First-principles data

Formula & System & Method & Remark & Result \\
\hline
Ge-Si bond oxidation in an aqueous medium with ClO⁻ as the oxidant (SiGe represented by a GeH(OH)$_{2}$-SiH$_{3}$ cluster) & 3 additional explicit water molecules, 1 M etchant, stepwise oxidation & r2SCAN-D4/SMD//B3LYP-D4 & this method missed its lab check & relative Gibbs energy of the pre-reactive complex (25 °C, separated reactants as zero) 11.8 kJ mol⁻¹; Gibbs energy of activation Δ‡G for TS1 measured from the isolated reactants (formation of the Si-O bond, 25 °C) 27.8 kJ mol⁻¹; free energy of the intermediate before bond cleavage with respect to the isolated reactants at 25 °C 13.3 kJ mol⁻¹; Gibbs energy of the second transition state relative to the separated reactants (Ge-O forms, Ge-Si breaks and O-Cl breaks, 25 °C) 13.2 kJ/mol; Gibbs energy ΔG of the post-reactive complex relative to the reactants at infinite separation (25 °C) -420.0 kJ mol⁻¹ \\
aqueous cleavage of the Si-N bond of Si(OSi(OH)3)(OH)2-NHSiH3 (a cluster model of nitride with silica on it) by HF & microsolvated by 3 extra waters, 1 mol/L etchant, associative route & LC-ωPBE-D3(BJ)/SMD//B3LYP-D4 & this method missed its lab check & relative Gibbs energy of the pre-reactive complex (25 °C, separated reactants as zero) 19.9 kJ mol⁻¹ \\
Si-C scission of SiF$_{3}$-CH$_{2}$Cl by HF$_{2}$⁻ in water, modelling a low-k film before or after plasma exposure & microsolvated by 3 extra waters, 1 mol/L etchant, associative route & DLPNO-CCSD(T)/CBS//B3LYP-D4 plus ωB97M-V/SMD solvation & this method missed its lab check & relative Gibbs energy of the pre-reactive complex (25 °C, separated reactants as zero) 30.0 kJ mol⁻¹; relative Gibbs energy of intermediate 1 (adduct, 25 °C, separated reactants = 0) -12.2 kJ mol⁻¹; free energy of the second transition state (Si–F bond formation and hydrogen transfer) with respect to the isolated reactants at 25 °C 10.0 kJ mol⁻¹; G$_{rel}$ of intermediate 2 (adduct, 25 °C, reference: reactants at infinite separation) -0.1 kJ mol⁻¹; Gibbs energy of the third transition state relative to the separated reactants (Si-C breaks and 2 H transfers, 25 °C) 81.5 kJ/mol; Gibbs energy ΔG of the post-reactive complex relative to the reactants at infinite separation (25 °C) -147.6 kJ mol⁻¹ \\
NH$_{2}$O⁻-induced Si–C bond scission in Si(OSiH$_{3}$)(OH)$_{2}$–CH$_{3}$ (low-k OSG cluster model) in aqueous solution & microsolvated by 3 extra waters, 1 mol/L etchant, associative route & PBE0-D3(BJ)/SMD//B3LYP-D4 & this method missed its lab check & relative Gibbs energy of the pre-reactive complex (25 °C, separated reactants as zero) -23.7 kJ mol⁻¹; Gibbs energy of activation Δ‡G for TS1 measured from the isolated reactants (formation of the Si-O bond, 25 °C) 28.2 kJ mol⁻¹; G(adduct intermediate) − G(separated reactants) at 25 °C 17.2 kJ mol⁻¹; ΔG‡(TS2) with respect to the separated reactants for Si–C scission with H transfer at 25 °C 130.6 kJ mol⁻¹; Gibbs energy ΔG of the post-reactive complex relative to the reactants at infinite separation (25 °C) -87.8 kJ mol⁻¹ \\
aqueous-phase rupture of the Hf–N linkage in Hf(OH)$_{3}$-NHHf(OH)$_{3}$, a molecular model of surface-oxidised hafnium nitride, by water alone & 3 extra explicit H2O, pure water, hydrolysis reaction & ωB97M-V/C-PCM//B3LYP-D4 & this method missed its lab check; includes the metal's uptake of water; the metal may hold too few waters; forms with a further bridge, which can be much lower, were left out & relative Gibbs energy of the pre-reactive complex (25 °C, separated reactants as zero) -223.9 kJ mol⁻¹; free energy barrier to Hf–N bond breaking measured from the isolated reactants at 25 °C -140.1 kJ mol⁻¹; Gibbs energy ΔG of the post-reactive complex relative to the reactants at infinite separation (25 °C) -243.7 kJ mol⁻¹ \\
F⁻-induced Si–N bond scission in the SiCN model cluster SiF$_{3}$-NHSi(CH$_{3}$)$_{3}$ in water & microsolvated by 3 extra waters, 1 mol/L etchant, associative route & ωB97M-V/C-PCM//B3LYP-D4 & this method missed its lab check & relative Gibbs energy of the pre-reactive complex (25 °C, separated reactants as zero) 32.7 kJ mol⁻¹; Gibbs energy of activation Δ‡G for TS1 measured from the isolated reactants (formation of the Si-F bond, 25 °C) 30.7 kJ mol⁻¹; relative Gibbs energy of intermediate 1 (adduct, 25 °C, separated reactants = 0) -20.2 kJ mol⁻¹; Gibbs energy at 25 °C of the second transition state, where the silicon–oxygen bond forms, referenced to infinitely separated reactants 16.9 kJ mol⁻¹; G$_{rel}$ of intermediate 2 (adduct, 25 °C, reference: reactants at infinite separation) 15.1 kJ mol⁻¹; G$_{rel}$ of the 3rd TS (2 H transfers, T = 25 °C, separated reactants as reference) 26.0 kJ mol⁻¹ \\
acid hydrolysis of the Si-H bond of SiH$_{2}$(GeH$_{3}$)-H (a cluster model of SiGe) with H$_{3}$O⁺ in aqueous solution & reactants plus 3 explicit H2O, etchant conc. 1 M, direct non-adduct route & DLPNO-CCSD(T)/CBS//B3LYP-D4 plus ωB97M-V/SMD solvation & this method missed its lab check; probably too high, as the hydronium must stay beside the bond & relative Gibbs energy of the pre-reactive complex (25 °C, separated reactants as zero) 35.0 kJ mol⁻¹; activation free energy ΔG‡ for Si–H scission with Si–O bond formation and 3 H transfers at 25 °C (referenced to infinitely separated reactants) 141.7 kJ mol⁻¹; Gibbs energy ΔG of the post-reactive complex relative to the reactants at infinite separation (25 °C) -11.3 kJ mol⁻¹ \\
the aqueous cleavage of the Ge-Si bond of GeH3-SiH3 (a cluster model of SiGe) by F⁻ with NH4⁺ & 3 further explicit waters, etchant at 1 mol/L, its parts already together, direct path with no adduct & LC-ωPBE-D3(BJ)/SMD//B3LYP-D4 & this method missed its lab check & relative Gibbs energy of the pre-reactive complex (25 °C, separated reactants as zero) 29.3 kJ mol⁻¹; G(INT1) − G(separated reactants), bond-cleaved species with a new group at the center, 25 °C 176.3 kJ mol⁻¹; free energy of intermediate 2, with the bond cleaved and a new group on the centre, relative to the isolated reactants at 25 °C 179.0 kJ mol⁻¹; Gibbs energy ΔG of the post-reactive complex relative to the reactants at infinite separation (25 °C) 54.2 kJ mol⁻¹ \\
HF$_{2}$⁻-induced splitting of GeH$_{2}$(SiH$_{3}$)-SiH$_{3}$ (SiGe model cluster) at its Ge–Si bond under aqueous conditions & etchant 1 mol dm⁻³, 1 additional explicit solvent water, direct route with no adduct & ωB97M-V/SMD//B3LYP-D4 & this method missed its lab check; with so few waters the separated reactants lie too high, so the etchant seems too reactive & relative Gibbs energy of the pre-reactive complex (25 °C, separated reactants as zero) 31.2 kJ mol⁻¹; Gibbs energy of the transition state relative to the separated reactants (Si-F forms, Ge-F forms, Ge-Si breaks and H transfer, 25 °C) 154.4 kJ/mol; Gibbs energy ΔG of the post-reactive complex relative to the reactants at infinite separation (25 °C) 19.1 kJ mol⁻¹ \\
the aqueous oxidation of the Ge-H bond of GeH2(GeH3)-H (a cluster model of germanium) by H2O2 with F⁻ & 3 further explicit waters, etchant at 1 mol/L, its parts already together, one-step oxidation & ωB97M-V/SMD//B3LYP-D4 & this method missed its lab check & relative Gibbs energy of the pre-reactive complex (25 °C, separated reactants as zero) 23.5 kJ mol⁻¹; Gibbs energy ΔG of the post-reactive complex relative to the reactants at infinite separation (25 °C) -339.4 kJ mol⁻¹ \\
HF$_{2}$⁻-induced Si–O bond scission in Si(CH$_{3}$)(OH)$_{2}$–OSiH$_{3}$ (low-k OSG cluster model) in aqueous solution & microsolvated by 2 extra waters, 1 mol/L etchant, associative route & ωB97M-V/C-PCM//B3LYP-D4 & this method missed its lab check & relative Gibbs energy of the pre-reactive complex (25 °C, separated reactants as zero) 11.5 kJ mol⁻¹; Gibbs energy of activation Δ‡G for TS1 measured from the isolated reactants (formation of the Si-F bond, 25 °C) 57.4 kJ mol⁻¹; G(adduct intermediate) − G(separated reactants) at 25 °C 39.5 kJ mol⁻¹; G$_{rel}$ of transition state 2 (H transfer and Si–O bond rupture, 25 °C, zero at the isolated reactants) 50.3 kJ mol⁻¹; Gibbs energy ΔG of the post-reactive complex relative to the reactants at infinite separation (25 °C) 10.4 kJ mol⁻¹ \\
the aqueous cleavage of the Si-B bond of SiH2(OH)-BH3⁻ (a cluster model of boron-doped silicon) by HF2⁻ with NH4⁺ & 3 further explicit waters, etchant at 1 mol/L, its parts already together, direct path with no adduct & PBE0-D3(BJ)/SMD//B3LYP-D4 & this method missed its lab check & relative Gibbs energy of the pre-reactive complex (25 °C, separated reactants as zero) 16.8 kJ mol⁻¹; ΔG‡ of the first step (H transfer) measured from the separated reactants at 25 °C 83.4 kJ mol⁻¹; free energy of the intermediate before bond cleavage with respect to the isolated reactants at 25 °C 38.9 kJ mol⁻¹; Gibbs energy ΔG of the post-reactive complex relative to the reactants at infinite separation (25 °C) -79.9 kJ mol⁻¹ \\
SnF$_{3}$-NHSn(OH)$_{3}$ + OH⁻ reaction in water (Sn–N cleavage, cluster model of an oxidized Sn nitride surface) & 3 more waters included explicitly, 1 mol dm⁻³ etchant, proceeds by hydrolysis & PBE0-D3(BJ)/SMD//B3LYP-D4 & this method missed its lab check; includes the metal's uptake of water; the metal may hold too few waters; forms with a further bridge, which can be much lower, were left out & relative Gibbs energy of the pre-reactive complex (25 °C, separated reactants as zero) -230.8 kJ mol⁻¹; Gibbs energy ΔG of the post-reactive complex relative to the reactants at infinite separation (25 °C) -225.5 kJ mol⁻¹ \\
OH⁻-induced splitting of the Si–N bond of the water-solvated silicon nitride cluster Si(NH$_{2}$)$_{2}$(OH)-NHSiH$_{3}$ & microsolvated by 6 extra waters, 1 mol/L etchant, associative route & LC-ωPBE-D3(BJ)/SMD//B3LYP-D4 & this method missed its lab check & relative Gibbs energy of the pre-reactive complex (25 °C, separated reactants as zero) -4.8 kJ mol⁻¹; ΔG at 25 °C from the separated reactants to the first transition state (Si–O bond formation with hydrogen transfer) 52.6 kJ mol⁻¹; relative Gibbs energy of intermediate 1 (adduct, 25 °C, separated reactants = 0) 11.9 kJ mol⁻¹; relative free energy of the second transition structure (H transfer) at 25 °C, with the sum of the isolated reactants set to zero 32.1 kJ mol⁻¹; G$_{rel}$ of intermediate 2 (adduct, 25 °C, reference: reactants at infinite separation) -0.4 kJ mol⁻¹; ΔG(separated reactants → adduct IM3) at 25 °C -10.5 kJ mol⁻¹ \\
OH⁻-induced B–O cleavage of the anionic cluster [BF$_{3}$-OSiH$_{3}$]⁻ (a borosilicate glass model) in water & reactants plus 3 explicit H2O, etchant conc. 1 M, direct non-adduct route & DLPNO-CCSD(T)/CBS//B3LYP-D4 plus ωB97M-V/SMD solvation & this method missed its lab check; continuum solvation is poor at so high a charge & relative Gibbs energy of the pre-reactive complex (25 °C, separated reactants as zero) 33.7 kJ mol⁻¹; G$_{rel}$(TS) referenced to separated reactants, B-O bond making, B-O bond breaking plus H transfer, 25 °C 194.4 kJ mol⁻¹; Gibbs energy ΔG of the post-reactive complex relative to the reactants at infinite separation (25 °C) 4.2 kJ mol⁻¹ \\
aqueous cleavage of the Si-H bond of Si(OSiH3)(SiH3)2-H (a cluster model of silicon's native oxide) by F⁻ with NH4⁺ & associative mechanism, 3 additional explicit waters, preformed etchant complex at 1 mol/L & PBE0-D3(BJ)/SMD//B3LYP-D4 & this method missed its lab check & relative Gibbs energy of the pre-reactive complex (25 °C, separated reactants as zero) 20.9 kJ mol⁻¹; G(adduct intermediate) − G(separated reactants) at 25 °C 33.5 kJ mol⁻¹; relative Gibbs energy of TS2 (Si-H cleavage and H transfer, 25 °C, separated reactants = 0) 69.3 kJ mol⁻¹; Gibbs energy ΔG of the post-reactive complex relative to the reactants at infinite separation (25 °C) -32.0 kJ mol⁻¹ \\
the aqueous cleavage of the Si-Si bond of SiF-Si across the dimer of a nine-atom cage cut from Si(100) and capped with H (a cluster model of silicon) by water & 3 further explicit waters, in pure water, associative path & ωB97M-V/C-PCM//B3LYP-D4 & this method missed its lab check & relative Gibbs energy of the pre-reactive complex (25 °C, separated reactants as zero) 29.9 kJ mol⁻¹; ΔG at 25 °C from the separated reactants to the first transition state (Si–O bond formation with hydrogen transfer) 87.4 kJ mol⁻¹; relative Gibbs energy of intermediate 1 (adduct, 25 °C, separated reactants = 0) 74.4 kJ mol⁻¹; ΔG$_{TS2}$ (Si-Si breaking, T = 25 °C, relative to the free reactants) 78.9 kJ mol⁻¹; free energy of intermediate 2, with the bond cleaved and a new group on the centre, relative to the isolated reactants at 25 °C 73.0 kJ mol⁻¹; G$_{rel}$ of the 3rd TS (2 H transfers, T = 25 °C, separated reactants as reference) 76.1 kJ mol⁻¹ \\
the aqueous cleavage of the Si-Si bond of SiH(OSiH3)2-SiH3 (a cluster model of silicon's native oxide) by OH⁻ with N(CH3)4⁺ & 3 further explicit waters, etchant at 1 mol/L, its parts already together, associative path & LC-ωPBE-D3(BJ)/SMD//B3LYP-D4 & this method missed its lab check & relative Gibbs energy of the pre-reactive complex (25 °C, separated reactants as zero) 26.8 kJ mol⁻¹; ΔG at 25 °C from the separated reactants to the first transition state (Si–O bond formation with hydrogen transfer) 31.4 kJ mol⁻¹; relative Gibbs energy of intermediate 1 (adduct, 25 °C, separated reactants = 0) -8.3 kJ mol⁻¹; ΔG$_{TS2}$ (Si-Si breaking, T = 25 °C, relative to the free reactants) 18.9 kJ mol⁻¹; free energy of intermediate 2, with the bond cleaved and a new group on the centre, relative to the isolated reactants at 25 °C -7.2 kJ mol⁻¹; TS3 free energy referenced to the free reactants (H transfer, 25 °C) -9.2 kJ mol⁻¹ \\
combined attack of HF and H$_{3}$O⁺ in water that cleaves the Ge–N bond of the oxidized germanium nitride surface model GeF$_{3}$-NH$_{2}$ & associative mechanism, 3 additional explicit waters, preformed etchant complex at 1 mol/L & ωB97M-V/C-PCM//B3LYP-D4 & this method missed its lab check & relative Gibbs energy of the pre-reactive complex (25 °C, separated reactants as zero) 34.2 kJ mol⁻¹; ΔG at 25 °C from the separated reactants to the first transition state (Ge–F bond formation with hydrogen transfer) 32.4 kJ mol⁻¹; relative Gibbs energy of intermediate 1 (adduct, 25 °C, separated reactants = 0) 5.9 kJ mol⁻¹; G$_{rel}$ of intermediate 2 (adduct, 25 °C, reference: reactants at infinite separation) -48.0 kJ mol⁻¹; relative Gibbs energy of TS3 at 25 °C (Ge-O bond formation and H transfer, separated reactants = 0) -47.0 kJ mol⁻¹; ΔG(separated reactants → adduct IM3) at 25 °C -88.9 kJ mol⁻¹ \\
aqueous cleavage of the Si-Si bond of SiH2(NH2)-SiH3 (a cluster model of silicon-rich nitride) by F⁻ & microsolvated by 3 extra waters, 1 mol/L etchant, associative route & ωB97M-V/SMD//B3LYP-D4 & this method missed its lab check & relative Gibbs energy of the pre-reactive complex (25 °C, separated reactants as zero) 32.0 kJ mol⁻¹; Gibbs energy of activation Δ‡G for TS1 measured from the isolated reactants (formation of the Si-F bond, 25 °C) 46.6 kJ mol⁻¹; relative Gibbs energy of intermediate 1 (adduct, 25 °C, separated reactants = 0) 34.2 kJ mol⁻¹; relative free energy of the second transition structure (H transfer) at 25 °C, with the sum of the isolated reactants set to zero 50.7 kJ mol⁻¹; G$_{rel}$ of intermediate 2 (adduct, 25 °C, reference: reactants at infinite separation) 35.8 kJ mol⁻¹; ΔG‡ for Si-O bond formation via TS3 measured from the separated reactants at 25 °C 66.8 kJ mol⁻¹ \\
the aqueous cleavage of the In-O bond of In(OH)2(H2O)-OSi(OH)3 (a cluster model of a silicate of In) by HF & 3 further explicit waters, etchant at 1 mol/L, a path on which the metal first binds the new group & ωB97M-V/C-PCM//B3LYP-D4 & this method missed its lab check; includes the metal's uptake of water; the metal may hold too few waters; forms with a further bridge, which can be much lower, were left out & relative Gibbs energy of the pre-reactive complex (25 °C, separated reactants as zero) -62.6 kJ mol⁻¹; Gibbs energy of activation Δ‡G for TS1 measured from the isolated reactants (formation of the In-F bond, 25 °C) -37.6 kJ mol⁻¹ \\
cleavage of the Si–Br bond in the Si(SiH$_{3}$)$_{3}$–Br cluster model of halogen-etched silicon by OH⁻ in aqueous solution & etchant 1 mol dm⁻³, 1 additional explicit solvent water, direct route with no adduct & ωB97M-V/C-PCM//B3LYP-D4 & this method missed its lab check; with so few waters the separated reactants lie too high, so the etchant seems too reactive & relative Gibbs energy of the pre-reactive complex (25 °C, separated reactants as zero) 30.6 kJ mol⁻¹; Gibbs energy ΔG of the post-reactive complex relative to the reactants at infinite separation (25 °C) -144.5 kJ mol⁻¹ \\
the aqueous oxidation of the Si-H bond of SiH3-H by H2O2 with HF & 3 further explicit waters, etchant at 1 mol/L, its parts already together, one-step oxidation & LC-ωPBE-D3(BJ)/SMD//B3LYP-D4 & this method missed its lab check & relative Gibbs energy of the pre-reactive complex (25 °C, separated reactants as zero) 24.6 kJ mol⁻¹; Gibbs free energy of activation relative to the separated reactants at 25 °C (Si–O and H–O forming, Si–H and O–O breaking, 4 H transferred) 157.1 kJ mol⁻¹; Gibbs energy ΔG of the post-reactive complex relative to the reactants at infinite separation (25 °C) -404.5 kJ mol⁻¹ \\
oxidation of the Ge–H bond in GeH$_{3}$-H by H$_{2}$SO$_{5}$ in aqueous solution & microsolvated by 3 additional waters, 1 M etchant with its components preassociated, oxidation in a single step & ωB97M-V/C-PCM//B3LYP-D4 & this method missed its lab check & relative Gibbs energy of the pre-reactive complex (25 °C, separated reactants as zero) 35.3 kJ mol⁻¹; Gibbs energy ΔG of the post-reactive complex relative to the reactants at infinite separation (25 °C) -360.0 kJ mol⁻¹ \\
In–P bond oxidation in In(OH)$_{2}$(H$_{2}$O)-PH$_{2}$ (InP cluster model) by aqueous H$_{2}$O$_{2}$ & etchant 1 mol dm⁻³, 1 additional explicit solvent water, stepwise oxidation & PBE0-D3(BJ)/SMD//B3LYP-D4 & this method missed its lab check; includes the metal's uptake of water; the metal may hold too few waters & relative Gibbs energy of the pre-reactive complex (25 °C, separated reactants as zero) -9.4 kJ mol⁻¹; Gibbs energy of the first transition state relative to the separated reactants (P-O forms, O-O breaks and H transfer, 25 °C) 100.3 kJ/mol; Gibbs free energy of Int-1 referenced to reactants at infinite separation, bond whole, oxidant cleaved, no new group besides water on the metal, T = 25 °C -316.1 kJ mol⁻¹; Gibbs energy at 25 °C of the second transition state, where the indium–oxygen bond forms, referenced to infinitely separated reactants -304.8 kJ mol⁻¹; Gibbs energy of the second intermediate relative to the separated reactants (with the bond whole and a new group other than water on the metal after the oxidant has split, 25 °C) -311.6 kJ/mol; Gibbs energy of the third intermediate relative to the separated reactants (with the bond whole and a new group other than water on the metal after the oxidant has split, 25 °C) -287.4 kJ/mol \\
Si-O bond breaking by aqueous F⁻/NH$_{4}$⁺ etchant in the Si(CH$_{3}$)$_{2}$(OH)-OSiH$_{3}$ cluster model of low-k carbon-doped oxide & associative mechanism, 3 additional explicit waters, preformed etchant complex at 1 mol/L & LC-ωPBE-D3(BJ)/SMD//B3LYP-D4 & this method missed its lab check & relative Gibbs energy of the pre-reactive complex (25 °C, separated reactants as zero) 21.9 kJ mol⁻¹; Gibbs energy of activation Δ‡G for TS1 measured from the isolated reactants (formation of the Si-F bond, 25 °C) 70.2 kJ mol⁻¹; G(adduct intermediate) − G(separated reactants) at 25 °C 63.7 kJ mol⁻¹; ΔG$_{TS2}$ relative to the free reactants (Si-O breaking, T = 25 °C) 81.1 kJ mol⁻¹; Gibbs energy ΔG of the post-reactive complex relative to the reactants at infinite separation (25 °C) 40.3 kJ mol⁻¹ \\
Si–O bond cleavage in SiF$_{3}$-OAl(OH)$_{2}$(H$_{2}$O) (aluminum silicate cluster model) by H$_{3}$PO$_{4}$ in aqueous solution & microsolvated by 3 extra waters, 1 mol/L etchant, associative route & ωB97M-V/SMD//B3LYP-D4 & this method missed its lab check; includes the metal's uptake of water; the metal may hold too few waters; forms with a further bridge, which can be much lower, were left out & relative Gibbs energy of the pre-reactive complex (25 °C, separated reactants as zero) -25.6 kJ mol⁻¹; ΔG at 25 °C from the separated reactants to the first transition state (Si–O bond formation with hydrogen transfer) -2.5 kJ mol⁻¹; relative Gibbs energy of intermediate 1 (adduct, 25 °C, separated reactants = 0) -33.6 kJ mol⁻¹; Gibbs free energy of TS2 (2 H transfers) relative to the separated reactants at 25 °C 6.4 kJ mol⁻¹; G$_{rel}$ of intermediate 2 (adduct, 25 °C, reference: reactants at infinite separation) -11.0 kJ mol⁻¹; ΔG‡ for Si-O bond formation via TS3 measured from the separated reactants at 25 °C -6.5 kJ mol⁻¹ \\
aqueous cleavage of the Si-Sb bond of SiH2(OH)-SbH2 (a cluster model of antimony-doped silicon) by F⁻ with NH4⁺ & associative mechanism, 3 additional explicit waters, preformed etchant complex at 1 mol/L & LC-ωPBE-D3(BJ)/SMD//B3LYP-D4 & this method missed its lab check & relative Gibbs energy of the pre-reactive complex (25 °C, separated reactants as zero) 21.8 kJ mol⁻¹; relative Gibbs energy of intermediate 1 (adduct, 25 °C, separated reactants = 0) 28.0 kJ mol⁻¹; free energy of intermediate 2, with the bond cleaved and a new group on the centre, relative to the isolated reactants at 25 °C 16.6 kJ mol⁻¹; TS3 free energy referenced to the free reactants (H transfer, 25 °C) 31.8 kJ mol⁻¹; Gibbs energy ΔG of the post-reactive complex relative to the reactants at infinite separation (25 °C) -41.6 kJ mol⁻¹ \\
aqueous cleavage of the Si-N bond of Si(OSi(OH)3)(OH)2-NHSiH3 (a cluster model of nitride with silica on it) by water (helped by NH3) & microsolvated by 3 extra waters, 1 mol/L etchant, associative route & LC-ωPBE-D3(BJ)/SMD//B3LYP-D4 & this method missed its lab check & relative Gibbs energy of the pre-reactive complex (25 °C, separated reactants as zero) 12.2 kJ mol⁻¹; ΔG at 25 °C from the separated reactants to the first transition state (Si–O bond formation with hydrogen transfer) 52.4 kJ mol⁻¹; relative Gibbs energy of intermediate 1 (adduct, 25 °C, separated reactants = 0) 34.8 kJ mol⁻¹; relative free energy of the second transition structure (H transfer) at 25 °C, with the sum of the isolated reactants set to zero 55.6 kJ mol⁻¹; G$_{rel}$ of intermediate 2 (adduct, 25 °C, reference: reactants at infinite separation) 20.7 kJ mol⁻¹; Gibbs energy ΔG of the post-reactive complex relative to the reactants at infinite separation (25 °C) -14.3 kJ mol⁻¹ \\
the aqueous cleavage of the Mo-N bond of MoO2(OH)-NHMoO2OH (a cluster model of the oxidised surface of a nitride of Mo) by HF & 3 further explicit waters, etchant at 1 mol/L, a path on which the metal first binds the new group & r2SCAN-D4/SMD//B3LYP-D4 & this method missed its lab check; includes the metal's uptake of water; the metal may hold too few waters; forms with a further bridge, which can be much lower, were left out & relative Gibbs energy of the pre-reactive complex (25 °C, separated reactants as zero) -9.8 kJ mol⁻¹; ΔG at 25 °C from the separated reactants to the first transition state (Mo–F bond formation with hydrogen transfer) 1.0 kJ mol⁻¹; ΔG(separated reactants → intermediate) at 25 °C, with the bond still intact and a new ligand other than water on the metal -37.2 kJ mol⁻¹; ΔG$_{TS2}$ relative to the free reactants (Mo-N breaking, T = 25 °C) -26.5 kJ mol⁻¹; Gibbs energy ΔG of the post-reactive complex relative to the reactants at infinite separation (25 °C) -99.6 kJ mol⁻¹ \\
the aqueous cleavage of the Si-Si bond of Si(SiH3)(OH)2-SiH3 (a cluster model of silicon) by water & 6 further explicit waters, in pure water, associative path & ωB97M-V/C-PCM//B3LYP-D4 & this method missed its lab check & relative Gibbs energy of the pre-reactive complex (25 °C, separated reactants as zero) 8.2 kJ mol⁻¹; relative Gibbs energy of intermediate 1 (adduct, 25 °C, separated reactants = 0) 86.6 kJ mol⁻¹; ΔG$_{TS2}$ (Si-Si breaking, T = 25 °C, relative to the free reactants) 85.1 kJ mol⁻¹; free energy of intermediate 2, with the bond cleaved and a new group on the centre, relative to the isolated reactants at 25 °C 68.3 kJ mol⁻¹; TS3 free energy referenced to the free reactants (H transfer, 25 °C) 70.4 kJ mol⁻¹; Gibbs energy ΔG of the post-reactive complex relative to the reactants at infinite separation (25 °C) -104.7 kJ mol⁻¹ \\
wet-etch cleavage of the Hf–O bond of Hf(OH)$_{3}$–OY(OH)$_{2}$(H$_{2}$O) (doped/mixed HfO$_{2}$ cluster model) by HF$_{2}$⁻(aq) & 3 additional explicit H₂O, etchant at 1 mol L⁻¹, path starting with binding of the new group at the metal center & r2SCAN-D4/SMD//B3LYP-D4 & this method missed its lab check; includes the metal's uptake of water; the metal may hold too few waters; forms with a further bridge, which can be much lower, were left out & relative Gibbs energy of the pre-reactive complex (25 °C, separated reactants as zero) -109.0 kJ mol⁻¹; Gibbs energy at 25 °C of the second transition state, where the hafnium–fluorine bond forms, referenced to infinitely separated reactants -106.1 kJ mol⁻¹; ΔG(IM2) relative to isolated reactants (bond unbroken, new metal-bound group other than H₂O, T = 25 °C) -174.2 kJ mol⁻¹; Gibbs free energy of TS3 (Hf-O bond cleavage) relative to the separated reactants at 25 °C -109.7 kJ mol⁻¹ \\